First-principles data

## gas-phase reaction FeCp2 + HF → FeCpF + CpH
transition-state theory on r²SCAN-D4//PBE0-D3(BJ) results
remark: not checked against measurements; the program warned about an electronic state; the products need a change of spin; the barrier from the reactants' complex may be much higher
log10 of the rate per molecule in s⁻¹ under 100 Pa of the co-reactant (200 °C): -12.1

## gas-phase reaction Pt(Me-amd)2 + H2O → Pt(OH)(Me-amd) + HMe-amd, Me-amd: N,N'-dimethylacetamidinato
transition-state theory on PBE0-D3(BJ) results
remark: not checked against measurements; the saddle lies below the separated products; the barrier from the reactants' complex may be much higher
log10 of the rate per molecule in s⁻¹ under 100 Pa of the co-reactant (300 °C): -4.1
log10 of the rate per molecule in s⁻¹ under 100 Pa of the co-reactant (400 °C): -2.9

## gas-phase reaction Al(iPr-amd)3 + H2O → Al(OH)(iPr-amd)2 + HiPr-amd, iPr-amd: N,N'-diisopropylacetamidinato
transition-state theory on ωB97M-V//PBE0-D3(BJ) results
remark: not checked against measurements; the barrier from the reactants' complex may be much higher
log10 of the rate per molecule in s⁻¹ under 100 Pa of the co-reactant (300 °C): -2.5
log10 of the rate per molecule in s⁻¹ under 100 Pa of the co-reactant (400 °C): -1.8

## gas-phase reaction In(NMe2)3 + H2O → In(NMe2)2(OH) + HNMe2
transition-state theory on ωB97M(2)//PBE0-D3(BJ) results
remark: not checked against measurements; the saddle lies below the separated products; the reactants first form a complex; the barrier from the reactants' complex may be much higher; at the collision or kT/h limit
log10 of the rate per molecule in s⁻¹ under 100 Pa of the co-reactant (200 °C): 7.0